Computed values

crystal & symmetry & case & method & remark & substitution energy [eV] \\
\hline
Hf4PtPd & P4/mmm & Al_Pt center, on 1 of 4 sublattice sites & hybrid DFT (HSE06) & doubtful: it includes the strain energy of another functional's geometry & 1.80 \\
AuCu2Zn & Pmmm & Co substituting for Cu, 1 in 16 & MACE-MPA-0 (machine-learned potential) & - & 0.64 \\
TiVMo6 & P4/mmm & W_V center, on 1 of 4 sublattice sites & hybrid DFT (HSE06) & doubtful: it includes the strain energy of another functional's geometry & 0.17 \\
hexagonal Ni3In & - & Pb_In center, on 1 of 6 sublattice sites & SevenNet-0 (machine-learned potential) & - & 0.80 \\
LaRhSn2 & C2/m & Ba_La center (14-fold site), on 1 of 8 sublattice sites & hybrid DFT (HSE06) & - & 0.97 \\
Sn5Ge7 & P3m1 & Bi_Ge center (site 1 of 7), on 1 of 21 sublattice sites & PET-OMAD-S (machine-learned potential) & - & 0.36 \\
Ba3Au3Ag2 & P21/m & Pd_Ag center, on 1 of 8 sublattice sites & PET-MAD-S 1.6 (machine-learned potential) & - & -0.56 \\
RuNi2Al3 & P-3m1 & Si_Al center (next to 6 Ni and 2 Ru), on 1 of 18 sublattice sites & BEEF-vdW & - & 0.43 \\
4H-ZnS & P63mc & Co_Zn center (site 2 of 2), on 1 of 16 sublattice sites & hybrid DFT (HSE06) & - & 0.05 \\
Cs2IrClBr5 & I4mm & Fe_Ir center, on 1 of 4 sublattice sites & DFT (PBEsol) & doubtful & -0.40 \\
Ir2RhGa4 & I4/mmm & Co_Rh center, on 1 of 4 sublattice sites & DFT (r2SCAN) & - & 1.22 \\
In5PAs3Sb & C2 & S_As center (site 2 of 3), on 1 of 9 sublattice sites & DFT-LDA & doubtful: it includes the strain energy of another functional's geometry & -0.19 \\
K2B2S7 & P-1 & Ba_K center, on 1 of 8 sublattice sites & vdW-DF2 & doubtful: it includes the strain energy of another functional's geometry & -1.00 \\
NaMnCl3 & R-3 & Al_Mn center, on 1 of 6 sublattice sites & DFT (PBEsol) & - & 0.11 \\
MgAl6HfN8 & C2/m & In substituting for Al (site 1 of 3), 1 in 12 & DFT (r2SCAN) & doubtful & 4.69 \\
Si8C7Ge & Pmm2 & B_C center (site 2 of 5), on 1 of 14 sublattice sites & DFT (r2SCAN) & - & 0.29 \\